Simulation summary

When Mg₅CaP₄(112̄0) [#164] (4.2 Å thick film) is calculated with HSE12s, the electron affinity (EA) is 2.86 eV.

When AuNi₂Sc [#123] is calculated with WC (remark: doubtful), the average DOS within approximately ±0.4 eV of the Fermi level is 0.374 states/eV per atom.

When ScSe2 [C2/m] is calculated with DFT (PBEsol), the average volume per atom is 23.1 Å^3/atom.

When Ga₆Zr₁₀C [#162] is calculated with r2SCAN+SOC (remark: doubtful: it includes the strain energy of another functional's geometry), the enthalpy of formation is -0.69 eV atom⁻¹.

We ran DFT-LDA on Ir₂MoTi₃ [#65] and found that its average DOS within approximately ±0.2 eV of the Fermi level is 0.451 states/eV per atom.

We ran r2SCAN meta-GGA on LiCaMgSiN3 [C2/m] and found that its enthalpy of formation is -1.25 eV atom⁻¹.

When a 2D sheet of ordered GaSe₀.₂₅S₀.₇₅ [#12] (2 monolayers) is calculated with r2SCAN+D3(BJ), the cleavage energy is 0.28 J m⁻².

When Ni5In2Sn [Cmmm] is calculated with PBEsol+DMFT, the largest long-lived d-shell local moment in the paramagnetic state is 0.125 μB, the largest instantaneous d-shell magnetic moment is 1.002 μB and the quasiparticle mass enhancement factor m*/mb is 1.421.

We ran HSE06 hybrid DFT on SnAuSb₂ [#122] and found that its average DOS within approximately ±0.2 eV of the Fermi level is 0.457 states/eV per atom.

We ran HSEsol on Cu₈Cr(001) [#139] (3.6 Å thick film) (remark: doubtful) and found that its spin polarization ratio near the Fermi energy is -39.13 %.

We ran HISS on ordered KTa₀.₇₅Nb₀.₂₅O₃ [#229] and found that its computed largest energy gap near the Fermi level is 4.130 eV and its computed energy gap between occupied and unoccupied states is 4.130 eV.

We ran DFT (PBEsol) on Pd₇Mn₃(100) [#12] (13.6 Å thick film) (remark: not the ground state) and found that its mean distance to the closest neighbouring atom is 2.633 angstrom, its slab thickness between the outermost nuclei is 12.04 angstrom and its closest atom–atom distance is 2.580 angstrom.